We ran r2SCAN+rVV10 on orthorhombic antipolar ZrO2 (space group No. 61, Pbca) containing gadolinium on 6.25% and niobium on 6.25% of its cation sites (fully relaxed Zr28Gd2Nb2O64 supercell, one special quasi-random structure) and found that its O effective coordination number is 3.4 and its average first-shell bond length of O is 2.145 Å.
When antipolar HfO2 (orthorhombic, Pbca, No. 61) with cation-site occupancies of 6.25% La and 6.25% Al and a compensating O-site vacancy fraction of 3.12% (fully relaxed Hf28La2Al2O62 supercell, one special quasi-random structure) is calculated with r2SCAN+rVV10, the O effective coordination number is 3.3 and the average first-shell bond length of O is 2.115 Å.
We ran r2SCAN+rVV10 on Ga:Hf0.5Zr0.5O2 in the antipolar Pbca phase, 6.25 cation% Ga, with compensating V_O on 1.56% of O sites (+3% biaxial strain relative to the polar phase's (001) plane, lowest-energy orientation for this phase, one Hf15Zr15Ga2O63 SQS cell) and found that its O effective coordination number is 3.3 and its average first-shell bond length of O is 2.143 Å.
We ran r2SCAN+rVV10 on monoclinic (P21/c) ZrO2 with Al on 3.12% of the cation sites, Y on 3.12% of the cation sites and compensating vacancies on 1.56% of the O sites (stress-free, one quasi-random Zr30AlYO63 cell) and found that its O effective coordination number is 3.4 and its average first-shell bond length of O is 2.133 Å.
We ran r2SCAN+rVV10 on Zr-doped wurtzite Zn0.67Mg0.33O with Zr on 2.08% of cation sites and charge-compensating vacancies on 2.08% of cation sites (fully relaxed Zn30Mg16ZrO48 supercell, one special quasi-random structure) and found that its O effective coordination number is 3.9 and its average first-shell bond length of O is 1.970 Å.
When Hf0.5Zr0.5O2 in the tetragonal P42/nmc structure with Al replacing 12.5% of the cations, charge-balanced by vacancies on 3.12% of the O sites (-2% biaxial strain relative to the polar phase's (001) plane, lowest-energy orientation for this phase, one Hf14Zr14Al4O62 SQS cell) is calculated with r2SCAN+rVV10 (remark: the tetragonal cell is distorted, and is tetragonal only on average), the O effective coordination number is 3.1 and the average first-shell bond length of O is 2.078 Å.
We ran r2SCAN+rVV10 on orthorhombic Pca2_1 ZrO2 with La and Ce on 6.25% and 3.12% of the cation sites and compensating V_O on 1.56% of the O sites (fully relaxed Zr29La2CeO63 supercell, one special quasi-random structure) and found that its O effective coordination number is 3.3 and its average first-shell bond length of O is 2.154 Å.
When La:Hf0.5Zr0.5O2 in the antipolar Pbca phase, 6.25 cation% La, with compensating V_O on 1.56% of O sites (0% biaxial strain relative to the polar phase's (111) plane, lowest-energy orientation for this phase, one Hf15Zr15La2O63 SQS cell) is calculated with r2SCAN+rVV10, the O effective coordination number is 3.4 and the average first-shell bond length of O is 2.144 Å.
We ran r2SCAN+rVV10 on tetragonal (P42/nmc) ZrO2 co-doped with 3.12 at.% Sc and 3.12 at.% V (cation basis) (fully relaxed Zr30ScVO64 supercell, one special quasi-random structure) and found that its O effective coordination number is 3.2 and its average first-shell bond length of O is 2.125 Å.
When polar orthorhombic (Pca21) Hf0.5Zr0.5O2 with Ga on 6.25% of the cation sites and F on 3.12% of the anion sites (stress-free, one quasi-random Hf15Zr15Ga2O62F2 cell) is calculated with r2SCAN+rVV10, the O effective coordination number is 3.3, the average first-shell bond length of O is 2.122 Å, the F effective coordination number is 2.7 and the average first-shell bond length of F is 2.183 Å.
We ran r2SCAN+rVV10 on tetragonal (P42/nmc) ZrO2 co-doped with 3.12 at.% Sr and 3.12 at.% W (cation basis) (fully relaxed Zr30SrWO64 supercell, one special quasi-random structure) and found that its O effective coordination number is 3.2 and its average first-shell bond length of O is 2.134 Å.
We ran r2SCAN+rVV10 on cubic (B1) AlN with 8.33% cation-site Mg and 8.33% anion-site O substitution (fully relaxed Al44Mg4N44O4 supercell, one special quasi-random structure) and found that its O effective coordination number is 5.9 and its average first-shell bond length of O is 2.064 Å.
We ran r2SCAN+rVV10 on tetragonal (P42/nmc) ZrO2 co-doped with 6.25 at.% La and 6.25 at.% Ta (cation basis) (+2% biaxial strain relative to the polar phase's (001) plane, lowest-energy orientation for this phase, one Zr28La2Ta2O64 SQS cell) (remark: the tetragonal cell is distorted, and is tetragonal only on average) and found that its O effective coordination number is 2.9 and its average first-shell bond length of O is 2.128 Å.
When Y-Ta co-doped m-ZrO2 (P21/c), 6.25 cat% Y and 6.25 cat% Ta (0% biaxial strain relative to the polar phase's (001) plane, lowest-energy orientation for this phase, one Zr28Y2Ta2O64 SQS cell) is calculated with r2SCAN+rVV10, the O effective coordination number is 3.4 and the average first-shell bond length of O is 2.138 Å.
We ran r2SCAN+rVV10 on Ga-Nb co-doped m-ZrO2 (P21/c), 6.25 cat% Ga and 6.25 cat% Nb (fully relaxed Zr28Ga2Nb2O64 supercell, one special quasi-random structure) and found that its O effective coordination number is 3.3 and its average first-shell bond length of O is 2.122 Å.
When tetragonal (P42/nmc) Hf0.5Zr0.5O2 with Sn on 12.5% of the cation sites (stress-free, one quasi-random Hf14Zr14Sn4O64 cell) is calculated with r2SCAN+rVV10, the O effective coordination number is 3.1 and the average first-shell bond length of O is 2.125 Å.
We ran r2SCAN+rVV10 on antipolar orthorhombic (Pbca) HfO2 with Al on 12.5% of the cation sites, Ce on 6.25% of the cation sites and compensating vacancies on 3.12% of the O sites (stress-free, one quasi-random Hf26Al4Ce2O62 cell) and found that its O effective coordination number is 3.3 and its average first-shell bond length of O is 2.099 Å.
When antipolar orthorhombic (Pbca) HfO2 with Ga on 12.5% of the cation sites and Nb on 12.5% of the cation sites (stress-free, one quasi-random Hf24Ga4Nb4O64 cell) is calculated with r2SCAN+rVV10, the O effective coordination number is 3.4 and the average first-shell bond length of O is 2.104 Å.
We ran r2SCAN+rVV10 on m-Hf0.5Zr0.5O2 (space group P21/c) with substitutional V at 6.25% of cation sites and N at 3.12% of anion sites (fully relaxed Hf15Zr15V2O62N2 supercell, one special quasi-random structure) and found that its O effective coordination number is 3.4, its average first-shell bond length of O is 2.124 Å, its N effective coordination number is 1.0 and its average first-shell bond length of N is 1.616 Å.
When titanium-doped Hf0.5Zr0.5O2, monoclinic P21/c polymorph, 6.25% cation-site doping (-1% biaxial strain relative to the polar phase's (111) plane, lowest-energy orientation for this phase, one Hf15Zr15Ti2O64 SQS cell) is calculated with r2SCAN+rVV10 (remark: the monoclinic phase is strongly distorted), the O effective coordination number is 3.2 and the average first-shell bond length of O is 2.109 Å.
When antipolar ZrO2 (orthorhombic, Pbca, No. 61) with cation-site occupancies of 3.12% Y and 3.12% Sc and a compensating O-site vacancy fraction of 1.56% (fully relaxed Zr30YScO63 supercell, one special quasi-random structure) is calculated with r2SCAN+rVV10, the O effective coordination number is 3.4 and the average first-shell bond length of O is 2.147 Å.
When Y:Hf0.5Zr0.5O2 in the antipolar Pbca phase, 6.25 cation% Y, with compensating V_O on 1.56% of O sites (-2% biaxial strain relative to the polar phase's (001) plane, lowest-energy orientation for this phase, one Hf15Zr15Y2O63 SQS cell) is calculated with r2SCAN+rVV10, the O effective coordination number is 3.4 and the average first-shell bond length of O is 2.141 Å.
We ran r2SCAN+rVV10 on Zn-doped monoclinic Hf0.5Zr0.5O2 (P21/c) with Zn on 3.12% of cation sites and charge-compensating vacancies on 1.56% of O sites (fully relaxed Zr16Hf15ZnO63 supercell, one special quasi-random structure) and found that its O effective coordination number is 3.4 and its average first-shell bond length of O is 2.131 Å.
When Ge:Hf0.5Zr0.5O2, tetragonal P42/nmc, 3.12% cation-site substitution with 1.56% O-site vacancies that are not charge-compensated (fully relaxed Zr16Hf15GeO63 supercell, one special quasi-random structure) is calculated with r2SCAN+rVV10 (remark: the tetragonal cell is distorted, and is tetragonal only on average), the O effective coordination number is 3.3 and the average first-shell bond length of O is 2.135 Å.
We ran r2SCAN+rVV10 on tetragonal (P42/nmc) ZrO2 co-doped with 3.12 at.% Lu and 3.12 at.% Ta (cation basis) (fully relaxed Zr30LuTaO64 supercell, one special quasi-random structure) and found that its O effective coordination number is 3.3 and its average first-shell bond length of O is 2.150 Å.
When Gd:Hf0.5Zr0.5O2 in the antipolar Pbca phase, 6.25 cation% Gd, with compensating V_O on 1.56% of O sites (+1% biaxial strain relative to the polar phase's (001) plane, lowest-energy orientation for this phase, one Hf15Zr15Gd2O63 SQS cell) is calculated with r2SCAN+rVV10, the O effective coordination number is 3.4 and the average first-shell bond length of O is 2.148 Å.
We ran r2SCAN+rVV10 on Ge-substituted Pca2₁ Hf0.5Zr0.5O2, 6.25% of cation sites ((111) film, in-plane biaxial strain +2%, a single quasi-random Hf15Zr15Ge2O64 configuration) and found that its O effective coordination number is 3.1 and its average first-shell bond length of O is 2.112 Å.
We ran r2SCAN+rVV10 on La-doped monoclinic Hf0.5Zr0.5O2 (P21/c) with La on 12.5% of cation sites and charge-compensating vacancies on 3.12% of O sites (-2% biaxial strain relative to the polar phase's (001) plane, lowest-energy orientation for this phase, one Hf14Zr14La4O62 SQS cell) and found that its O effective coordination number is 3.2 and its average first-shell bond length of O is 2.124 Å.
We ran r2SCAN+rVV10 on monoclinic (P21/c) Hf0.5Zr0.5O2 with Sn on 6.25% of the cation sites (clamped to the polar phase's (111) plane at 0% biaxial strain, in its own lowest orientation, one quasi-random Hf15Zr15Sn2O64 cell) (remark: the monoclinic phase is strongly distorted) and found that its O effective coordination number is 3.2 and its average first-shell bond length of O is 2.121 Å.
When tetragonal (P42/nmc) Hf0.5Zr0.5O2 with Ni on 6.25% of the cation sites and compensating vacancies on 3.12% of the O sites (stress-free, one quasi-random Hf15Zr15Ni2O62 cell) is calculated with r2SCAN+rVV10, the O effective coordination number is 3.4 and the average first-shell bond length of O is 2.136 Å.
We ran r2SCAN+rVV10 on Sc-Nb co-doped m-HfO2 (P21/c), 3.12 cat% Sc and 3.12 cat% Nb (fully relaxed Hf30ScNbO64 supercell, one special quasi-random structure) and found that its O effective coordination number is 3.4 and its average first-shell bond length of O is 2.123 Å.
When polar orthorhombic (Pca21) Hf0.5Zr0.5O2 with Mg on 3.12% of the cation sites and compensating vacancies on 1.56% of the O sites ((001) film at +1% biaxial strain, one quasi-random Zr16Hf15MgO63 cell) is calculated with r2SCAN+rVV10, the O effective coordination number is 3.4 and the average first-shell bond length of O is 2.141 Å.